Compound	Space group	Case	Functional	Remark	Result
substitutional N at the O site in a-InGaZnO with In:Ga:Zn = 3:2:1	-	at an O site originally bonded to Ga at 1.85 Å, Ga at 1.97 Å, In at 2.25 Å, In at 2.63 Å	HISS	a learned potential made the glass; not checked against measurements, and a related check on crystals missed; one site in one model; includes a lasting rearrangement of the glass	charge-state transition level (−/+) under the CBM 1.67 eV; charge-state transition level (−/+) referenced to the VBM 1.77 eV
gas-phase dissociation InMe3(C2H4) → InMe3 + C2H4	-	-	ωB97M-V//ωB97X-D3(BJ)	not checked against measurements	bond dissociation energy (BDE) at 0 K 0.27 eV
beta-Si3N4	P63/m	vanadium (V, which isn't a vacancy) on Si's site, net spin 2 μB at charge -1 and 3 μB at charge -2	DFT-r2SCAN	such values missed their lab check	luminescence band width at 0 K for capture of a hole by the defect with charge -2 0.55 eV
gas-phase dissociative ionization e⁻ + SnMeBr3 → SnMeBr2⁺ + Br + 2 e⁻	-	-	PBE0-D3(BJ)//ωB97X-D3(BJ)	not checked against measurements	0 K thermochemical threshold energy 10.74 eV
single Cr atom on freestanding monolayer 1H-MoS2 with a V_Mo defect	-	-	rev-vdW-DF2 on r2SCAN+rVV10 geometries	the same calculation in r2SCAN+rVV10 missed its lab check	E_bind at the most favourable binding site, free-atom reference, positive when bound 10.73 eV; energy at the most stable site relative to an adatom on the pristine sheet -9.35 eV
hexagonal lanthanum oxide	-	C_O, charge -1, spin 1/2, on the O site with 6 La at a mean 2.73 Å, about D3d symmetry, nucleus: O with 4 La at 2.35 to 2.48 Å, 4.6 Å from the atom with the most spin, mean of 6 alike	r2SCAN on HSE06 geometries	in a test radical the isotropic part was over 25% off the all-electron value	isotropic ¹⁷O HFCC 0.41 MHz; ¹⁷O dipolar hyperfine coupling T (A∥ = a_iso + 2T) -0.13 MHz
an adatom of W on free-standing monolayer 2H-MoTe2	-	-	r2SCAN+rVV10 + spin-orbit coupling	the same atoms are lower as another defect; such values missed their lab check	charge-state transition level (0/+) referenced to the VBM 0.17 eV; charge-state transition level (0/+) under the CBM 0.87 eV; CTL (+1/0) w.r.t. vacuum -4.78 eV; charge-state transition level (−/0) referenced to the VBM 1.28 eV; charge-state transition level (−/0) under the CBM -0.24 eV; CTL (0/-1) w.r.t. vacuum -3.67 eV
adsorbate-free Co (0001) facet	-	surface Co atom (bonded to 9 Co, and to C of the adsorbate; 0.1 Å above the adsorbate-free surface's top heavy atom; one of 6 alike) beside reacted AlMe3 (split into CH3Al (on Co) and 2 × CH3 (on Co)), coverage 1.19 per nm²	r2SCAN on r2SCAN+rVV10 geometries	other products may be lower	atoms-in-molecules (AIM) charge on Co in the ground state 0.11 e; atoms-in-molecules (AIM) charge on Co with the core vacancy present and its charge counted 0.00 e; ground-state spin moment localized on Co 1.80 Bohr magnetons; on-site spin magnetic moment μ_s of Co (XPS final state, with core hole) 0.48 Bohr magnetons
the reaction O2* → 2 O* on Ru/Si-terminated CsCl-type RuSi(110) precovered with 13.4 O per nm²	-	0.97 nm² cell	r2SCAN+rVV10//rev-vdW-DF2	the same calculation in rev-vdW-DF2 missed its lab check on clean surfaces' barriers; the surface itself rearranges; the layer rearranges into a lower form than its reference; the layer has a lower arrangement that the search missed; the layer rearranges into a higher form than its reference, and a lower one may exist; may include a further rebuilding of the surface; the path may rise further; only an estimate, as no saddle converged; the top lies below the separated reactants or products	reverse activation barrier from the separately adsorbed products 3.94 eV
an isolated pair of neutral Ar and Rh atoms	-	lowest electronic state found, relative to the separate atoms	scalar-relativistic Hartree-Fock	not checked against measurements	E_int at R = 1.2 Å 51.27 eV; E_int at R = 1.3 Å 35.02 eV; E_int at R = 1.4 Å 24.20 eV; E_int at R = 1.5 Å 16.85 eV; E_int at R = 1.6 Å 11.66 eV; E_int at R = 1.8 Å 5.770 eV
zincblende GeSi	-	vanadium replacing Ge	DFT-r2SCAN	this charge state isn't settled	minimum V–Si interatomic distance in charge state 0 2.41 Å; V displacement from the ideal lattice site, charge state 0 0.21 Å
hydroxylated bixbyite In2O3(111) surface with 3.4 bridging OH/nm²	-	band of the symmetric Hf-Cl stretch of Cl bonded to Hf (one mode per cell) at the reacting site after the step O-H* + HfCl4 → O-HfCl3* + HCl, 1.8 nm² cell	rev-vdW-DF2	such values missed their lab check in r2SCAN+rVV10; noisy force constants; the product may have lower forms; less sure, as it couples to atoms that were held	band position (harmonic approximation) 323 cm-1